{"formula": "hexagonal Sr₂Co₆Al₃Ga", "sg": "P-6m2", "xc": "r2SCAN meta-GGA", "magnetic moment [Bohr magnetons per atom]": 0.6}
{"formula": "tetragonal Mn₂InGe", "sg": "P4/mmm", "xc": "SCAN+rVV10", "remark": "doubtful: it relaxed to a cell whose proportions differ from the given one's by over 8%", "magnetic moment [Bohr magnetons per atom]": 1.7}
{"formula": "orthorhombic Hf₄Zr₂TiCrN₄", "sg": "Imm2", "xc": "HSE06 hybrid DFT", "magnetic moment [Bohr magnetons per atom]": 0.2}
{"formula": "NiSiP", "sg": "F-43m", "case": "on the lattice of NiAlP", "xc": "r2SCAN-L", "magnetic moment [Bohr magnetons per atom]": 0.0}
{"formula": "monoclinic FePtNi₁₀", "sg": "C2/m", "case": "[010] axis strained uniaxially by -2.4%", "xc": "HISS", "magnetic moment [Bohr magnetons per atom]": 1.0}
{"formula": "cubic HfWCu₄", "sg": "F-43m", "xc": "r2SCAN meta-GGA", "magnetic moment [Bohr magnetons per atom]": 0.4}
{"formula": "rutile VO2", "sg": "P42/mnm", "case": "at 2.5 GPa", "xc": "DFT-LDA", "magnetic moment [Bohr magnetons per atom]": 0.0}
{"formula": "Nd2PtPdP2", "sg": "P-6m2", "case": "on the lattice of La2PtPdP2", "xc": "HSE12s", "magnetic moment [Bohr magnetons per atom]": 1.0}
{"formula": "tetragonal RhNi₂Ag₃", "sg": "P4/mmm", "case": "lattice fixed to that of RhNi₂Zn₃", "xc": "TM", "magnetic moment [Bohr magnetons per atom]": 0.2}
{"formula": "cubic Ni₃AgN", "sg": "Pm-3m", "case": "under biaxial strain of -3% in the (001) plane", "xc": "TM", "magnetic moment [Bohr magnetons per atom]": 0.1}
{"formula": "orthorhombic BaTiMnP₂O", "sg": "Pmmm", "case": "lattice fixed to that of BaTiMnAs₂O", "xc": "BEEF-vdW", "magnetic moment [Bohr magnetons per atom]": 0.5}
{"formula": "monoclinic VF₂Cl₂", "sg": "P2/c", "case": "external pressure of 3 GPa", "xc": "HISS", "magnetic moment [Bohr magnetons per atom]": 0.2}
{"formula": "cubic PtPdCo₄", "sg": "F-43m", "xc": "HSE06 hybrid DFT", "remark": "doubtful: the run may have ended in a false, metastable or unconverged electronic or spin state", "magnetic moment [Bohr magnetons per atom]": 1.4}
{"formula": "trigonal WTi₂S₅Te", "sg": "P3m1", "xc": "DFT-LDA", "magnetic moment [Bohr magnetons per atom]": 0.0}
{"formula": "orthorhombic Mg₃Mn₂FePt₆", "sg": "Cmmm", "xc": "DFT-LDA", "remark": "not the ground state", "magnetic moment [Bohr magnetons per atom]": 1.0}
{"formula": "HFeO2", "sg": "P1", "xc": "MN15", "magnetic moment [Bohr magnetons per atom]": 0.0}
{"formula": "orthorhombic Fe₂BiSbO₈", "sg": "Immm", "case": "[100] axis strained uniaxially by +1.6%", "xc": "DFT-LDA", "magnetic moment [Bohr magnetons per atom]": 0.0}
{"formula": "monoclinic VAu₅", "sg": "P2/m", "case": "under biaxial strain of +1.5% in the (001) plane", "xc": "LDA (VWN)", "magnetic moment [Bohr magnetons per atom]": 0.0}
{"formula": "VInPF6", "sg": "P3", "xc": "HSE06 hybrid DFT", "magnetic moment [Bohr magnetons per atom]": 0.3}
{"formula": "tetragonal Sc₂TiMnAu₈", "sg": "I4/mmm", "xc": "r2SCAN meta-GGA", "magnetic moment [Bohr magnetons per atom]": 0.4}
{"formula": "monoclinic K₂SrNi₂S₄", "sg": "C2/m", "xc": "BEEF-vdW", "magnetic moment [Bohr magnetons per atom]": 0.3}
{"formula": "tetragonal Fe₆AlGe", "sg": "P4/mmm", "xc": "r2SCAN meta-GGA", "magnetic moment [Bohr magnetons per atom]": 1.9}
{"formula": "MgTi2Cu3", "sg": "P4/mmm", "case": "on the lattice of MgTi2Pd3", "xc": "HSE06 hybrid DFT", "magnetic moment [Bohr magnetons per atom]": 0.5}
{"formula": "orthorhombic Pd₈NiPt", "sg": "Cmmm", "xc": "r2SCAN meta-GGA", "remark": "doubtful", "magnetic moment [Bohr magnetons per atom]": 0.4}